cobalt [Fm-3m], substitutional-interstitial Ti-C pair (Ti on the Co site), cell with 108 lattice sites, defect–defect distance 3.05 Å, 3 bridging host atoms, C 6-fold coordinated to Co by DFT-r2SCAN → Ti magnetic moment 0.69 μ_B, C magnetic moment 0.14 μ_B
gaseous CoCp(CO)(py)⁻, doublet, anion of: carbonyl(cyclopentadienyl)(pyridine)cobalt by r²SCAN-D4//ωB97X-D3(BJ) → electronic energy of the quartet relative to the doublet 0.38 eV
thermal ALD of ZrAl3 on the Al-terminated (110) surface of D023-structured ZrAl3, ZrI4 then Al(CH3)3, doses: 10 Pa for 2 s then 100 Pa for 10 s, with 5 s purges by a mean-field microkinetic model on optB88-vdW//rev-vdW-DF2 (worse than guessing on published processes) (remark: this model missed its lab check; saturation is unsure, as dense layers rebuild the surface; the cycles deposit an excess of the co-reactant's metal, with solid C favoured; the co-reactant alone keeps depositing its own metal) → net Al gain per ALD cycle at a substrate temperature of 400 °C 3.1 atoms/nm², net Zr gain per ALD cycle at a substrate temperature of 400 °C 0.00 atoms/nm²
AlF3 adsorbed on Al-terminated Al3Ta(110) precovered with 8.6 C per nm², 1.4 nm² cell by optB88-vdW//rev-vdW-DF2 (remark: the same calculation in rev-vdW-DF2 missed its lab check on clean surfaces; the surface itself rearranges; the layer rearranges into a lower form than its reference; the layer has a lower arrangement that the search missed; may include a further rebuilding of the surface) → surface binding energy of the adsorbate, Eb (negative if bound) -3.04 eV
diamond-cubic Ge [Fd-3m], P on Ge's site next to Sb on Ge's site, net spin 0 μB at charge +2 and 1 μB at charge +1 by DD-r²SCAN (remark: one charge is never the lowest (negative U); the pair isn't bound at some charges; such values missed their lab check) → vertical photoionization energy for electron emission from charge state +1 0.59 eV, vertical transition energy for radiative hole capture, initial charge state +1 0.12 eV
V_O + H near the interface of a-HfO2 on a-Al2O3, in the amorphous HfO2, 1.9 Å away from interface 1 by DFT-r2SCAN (remark: one site in one model; a metastable level in HSE06; the passivant doesn't stay bonded at the defect; a nearby site is lower; a lower state of another sort isn't counted; includes a wider rearrangement of the stack; its depth differs with its charge; the same calculation in HSE06 missed its lab check) → +3/+2 CTL referenced to the VBM of amorphous HfO2 3.96 eV, +2/+1 CTL referenced to the VBM of amorphous HfO2 0.04 eV
monoclinic hafnia [P2_1/c], C dopant on an O site paired with a W dopant on a Hf site (CO–WHf), charge +2, on the O site with 3 Hf at 2.04 to 2.14 Å, atom: W with 1 C at 1.88 Å and 6 O at 1.99 to 2.14 Å, part of the defect by PBEsol ΔSCF on r²SCAN geometries (remark: such values missed their lab check, which had only other elements) → W 4f binding energy minus that of tungsten substituting for hafnium in charge state +2 -1.86 eV
reaction Rh(EtCp)(chd)* → Rh(chd)* + (EtCp)* on Rh(211) precovered with 1.1 (EtCp) per nm², 1.78 nm² cell, chd: 1,3-cyclohexadiene by optB88-vdW//rev-vdW-DF2 (remark: the same calculation in rev-vdW-DF2 missed its lab check on clean surfaces' barriers; DFT didn't follow the whole path) → apparent activation barrier, referenced to the gas-phase reactant -3.14 eV
SiH3CH3(ads) → SiH2CH3(ads) + H(ads) on tetragonal MoSi2(110) (Mo/Si termination) by RPBE//rev-vdW-DF2 (remark: not checked against measurements) → ΔE of reaction with adsorbates at infinite separation -0.01 eV
Al(CH3)Cl* dissociation to Al(CH3)* + Cl* at the (111) surface of nickel by rev-vdW-DF2 (remark: this method puts whole depositions too far uphill) → ΔE of reaction with adsorbates at infinite separation -0.22 eV
a-InGaZnO (In:Ga:Zn = 1:3:2), O atom (neighbours Ga at 1.82 Å (which has 4 O), Ga at 1.88 Å (4 O), In at 2.11 Å (5 O)), non-defective cell, melt-quench realization 6, spectrum broadened by 1 eV, photon energies calibrated using the experimental ZnO peak by r²SCAN with half a core hole (remark: such values missed their lab check; a learned potential made the glass) → O K-edge onset energy (σ = 0.25 Mb) 532.33 eV, centre of gravity of the oxygen K-edge X-ray absorption spectrum over 528–548 eV 539.26 eV, E_peak (O K-edge XAS, peak 1 of 3) 535.1 eV, O K-edge absorption peak energy (2nd of 3 peaks) 537.6 eV, O K-edge photoabsorption peak location (no. 3 of 3) 546.0 eV
amorphous Ga-Zn oxide (Ga:Zn = 1:2), Ga atom (with a share of the trapped electrons; neighbours O at 1.98, 1.98 and 2.12 Å; nearest metal Ga at 3.11 Å; 2.49 Å from the defect) at interstitial H (charge -1; as a hydroxyl; nearest metals Zn at 2.5 Å, Ga at 2.5 Å, Zn at 2.6 Å, Ga at 2.7 Å and Zn at 2.8 Å) by DFT-r2SCAN (remark: such values missed their lab check; a learned potential made the glass; it may ionize in a larger cell; metals trap two of the electrons, and in HSE06 such forms are almost never as stable as charge +1; the sign means little, as η is near 1) → C_Q (e²qQ/h) of ⁷¹Ga 19.8 MHz, ηQ 0.97
amorphous In-Zn oxide (In:Zn = 5:1), H atom (neighbours Zn at 1.63 Å (which has 3 O), In at 1.91 Å (5 O); nearest O at 2.74 and 2.79 Å) at an O vacancy holding two H (charge +2; as one H on metal and a hydroxyl; the missing O was bonded to 2 In and 1 Zn; nearest metals Zn at 1.9 Å, In at 2.3 Å, In at 2.5 Å, Zn at 2.7 Å and In at 3.4 Å) by DFT-r2SCAN (remark: such values missed their lab check, which had only other elements; a learned potential made the glass) → ²H quadrupole coupling constant C_Q 0.067 MHz, ηQ 0.32
gas-phase dissociative ionization e⁻ + Nb(O)H(OiPr)2 → NbO(OiPr)2⁺ + H + 2 e⁻ by B2GP-PLYP-D3(BJ)//ωB97X-D3(BJ) (remark: not checked against measurements) → thermochemical threshold Eth(0 K) 9.83 eV
wurtzite beryllia [P6_3mc], B dopant on a Be site paired with a Li dopant on a Be site (BBe–LiBe), charge 0, atom: Li with 4 O at 1.80 to 1.86 Å, part of the defect by r²SCAN ΔSCF (remark: such values missed their lab check, which had only other elements) → Li 1s binding energy minus that of lithium substituting for beryllium in charge state -1 0.79 eV, initial-state term of ΔEB(Li 1s) (reference: Li on the Be site, defect charge -1) 0.77 eV, final-state relaxation contribution to the Li 1s BE shift (reference: Li on the Be sublattice at charge -1) 0.02 eV
hydroxylated (101) surface of α-cristobalite SiO2, 4.9 OH nm⁻², all single silanols, reaction O-InMe(dmp)* + O3 → O-In(dmp)(OOOMe)* (oxidant's insertion; following O-H* + InMe2(dmp) → O-InMe(dmp)* + CH4; the grafted In is bonded to one O of the surface; dmp = 3-dimethylaminopropyl), surface cell area 1.63 nm² by RPBE//r²SCAN+rVV10 (remark: not checked against measurements) → energy of reaction, from isolated reactants to product -2.29 eV
monoclinic gallium(III) oxide, C dopant on an O site paired with H in an interstitial position (C_O–H_i), O sublattice position coordinated by 3 Ga atoms, mean separation 1.91 Å, total spin magnetization 0 μB (charge state +3), 1 μB (charge state +2), metastable state of the +3 defect by DFT-HSE06 (remark: it has rearranged away from the named sites; one charge is never the lowest (negative U); such barriers missed their lab check, and real ones can be far lower) → electron capture barrier from Marcus theory (initial charge state +3) 0.06 eV
In-Ga-O in the amorphous phase (In:Ga at. ratio 1:2), O atom (bonded to 1 In and 2 Ga; to 3 Ga without the defect; 3.89 Å from the defect) at an O vacancy (charge 0; the missing O was bonded to 2 In and 1 Ga; nearest metals Ga at 1.6 Å, In at 1.7 Å, In at 2.7 Å, In at 2.9 Å and Ga at 3.4 Å) by LAK on r²SCAN geometries (remark: such values missed their lab check; a learned potential made the glass; the sign means little, as η is near 1) → ¹⁷O QCC (C_Q) -3.79 MHz
ordered Hf0.5Zr0.5O2 [Pc], F dopant on an O site paired with an Y dopant on a Zr site (FO–YZr), polar o-phase, (001) planes stacked Hf/Zr/Hf/Zr, q = +1, spin state S = 1/2, O site with a first shell of 1 Hf + 2 Zr at d_avg = 2.11 Å, local symmetry ~C1 by r²SCAN on HSE06 geometries (remark: a lower, rearranged state exists) → summed spin population Σρ(F) 0.00 electrons, summed spin population Σρ(Hf) -0.03 electrons, summed spin population Σρ(O) 1.04 electrons, summed spin population Σρ(Y) 0.00 electrons, summed spin population Σρ(Zr) -0.01 electrons
C54-TiSi2(111) surface step SiH2I2(a) → SiH2I(a) + I(a) (Si-terminated, 3.7 N(CH3)2/nm² preadsorbed), 1.36 nm² surface supercell by RPBE//rev-vdW-DF2 (remark: the layer rearranges into a higher form than its reference, and a lower one may exist; any barrier to entering the layer is left out) → apparent activation barrier, referenced to the gas-phase reactant 1.80 eV
pre-reaction complex of the gas-phase protolysis Ta(CH3)2Cl3 + HCl → Ta(CH3)Cl4 + CH4, total electron spin 0 by r²SCAN-D4//ωB97X-D3(BJ) (remark: not checked against measurements) → enthalpy relative to the separated reactants at 298 K -11.3 kJ mol⁻¹
silicon, substitutional As dopant paired with a substitutional Se dopant (AsSi–SeSi), charge 0, spin 1/2, about C3v symmetry, nucleus: Si with 4 Si at 2.36 Å, 3.68 Å from the atom with the most spin, mean of 6 alike by DD-PBE0 on HSE06 geometries (remark: probably depends on the cell's size; the isotropic part lacks core polarization) → isotropic hyperfine interaction with the ²⁹Si nucleus -13.8 MHz, axial spin-dipolar term b of the ²⁹Si A-tensor (A∥ = a_iso + 2b) -0.65 MHz
gallium(III) arsenide, S dopant on an As site paired with a missing As atom (SAs–VAs), spin magnetic moments of 1 and 0 μB in charge states +1 and 0, respectively by DD-r²SCAN (remark: one charge is never the lowest (negative U); from an extrapolated curve; such values missed their lab check) → Franck–Condon relaxation energy in charge state +1 after a vertical transition from charge state 0 0.46 eV
AuAl2 [Fm-3m], interstitial B, another low site, B next to 1 Au and 4 Al, 1.40 Å from the nearest ideal Au site by DFT-r2SCAN → B LVM energy (lowest of 3 modes, fixed host) 66 meV, B LVM energy (middle of 3 modes, fixed host) 66 meV, vibrational quantum hν of B in a rigid host (stiffest of three modes) 67 meV
polar Pca2₁ phase of Hf0.5Zr0.5O2 with 6.25 cat.% Ba and compensating vacancies on 3.12% of O sites, (001)-oriented film at 0% epitaxial strain, biaxial, one Hf15Zr15Ba2O62 special quasirandom structure, uniform switching through the t-phase by r²SCAN+rVV10 (remark: not checked against measurements; the tetragonal structure is distorted; the reversed state isn't stable) → barrier toward the tetragonal phase 41.9 meV per formula unit
CaF2 (bulk) [Fm-3m], etch reaction CaF2(s) + 2 CH3OH(g) → Ca(OCH3)2(g) + 2 HF(g) by r²SCAN+rVV10 → overall reaction energy, normalised to the number of atoms removed 5.95 eV
clean Al(111), ordered monolayer of the thiol C12H26S (R-SH → RS* + ½ H2, R = dodecyl) by optB88-vdW on rev-vdW-DF2 geometries (remark: this kind of calculation missed its lab check) → surface density that minimises the energy per adsorbed molecule (3.63, 4.15 and 4.84 compared) 4.15 molecules/nm²
W(CO)6 adsorbed on fluorinated bixbyite In2O3(111) with 3.4 bridging F per nm², adsorbed as the whole molecule, 0.56 per square nanometre by ωB97M-V//r²SCAN+rVV10 (remark: not checked against measurements) → adsorption energy, negative when adsorption is favourable -0.74 eV
polar orthorhombic (Pca21) ZrO2 with Sn on 6.25% of the cation sites, (111) film at +2% biaxial strain, one quasi-random Zr30Sn2O64 cell, single domain, axis 1 the long one and 3 along the polarization as counted from fluorite by DFT-PBEsol (remark: not checked against measurements) → elastic stiffness constant C44 76 GPa, elastic stiffness constant C55 55 GPa, elastic stiffness constant C66 97 GPa
O vacancy near an interface of the HfO2/SiO2/Si(001) stack, 2.3 Å on the a-SiO2 side of interface 3, the second one between SiO2 and HfO2, site bonded to 2 Si atoms by DFT-HSE06 (remark: one site in one model) → M_tot (spin) for charge state +1 1 μ_B, shortest Si–Si internuclear distance across the vacancy with defect charge q = +1 5.13 angstrom, largest atomic Hirshfeld spin population, on Si, charge state +1 0.69 μ_B
Ta [Im-3m], Ir migration by the interstitial mechanism by optB86b-vdW on r²SCAN geometries (remark: the same calculation in r2SCAN missed its lab check) → height of the highest saddle point above the substitutional configuration of the diffusing atom 4.76 eV
reaction Cu(Me-amd)* → Cu* + Me-amd* on Al-terminated θ-CuAl2(001) precovered with 16.4 H per nm², 1.46 nm² cell, Me-amd: N,N'-dimethylacetamidinate by harmonic transition-state theory on rev-vdW-DF2 (remark: this method missed its lab check on clean surfaces' barriers; the saddle has no imaginary mode on a rigid slab; the surface itself rearranges; the layer rearranges into a higher form than its reference, and a lower one may exist; the search may have missed a lower arrangement of the layer; may include a further rebuilding of the surface; may be too fast, as any rise to the separated fragments isn't counted) → common logarithm of the reaction probability per surface collision from the gas phase at 300 °C, layer blocking not included 0.0